r²SCAN+rVV10 predicts that NiFeS in Cmcm has a density of 5.41 g/cm^3, an E_hull (compound itself excluded from the hull) of 130 meV per atom, a cohesion energy of 4.57 eV/atom and a DOS at the Fermi level of 0.41 per eV per atom.
r2SCAN predicts that CsTlAl2O4 in Pmc21 has a density of 5.74 g/cm^3, an E_hull (compound itself excluded from the hull) of 1 meV per atom and a cohesion energy of 5.21 eV/atom.